Computed values

MACE-MPA-0 (machine-learned potential) run on Ba2BiNbO6 (P4/mmm) finished: elastic constant C44 = 30.88 GPa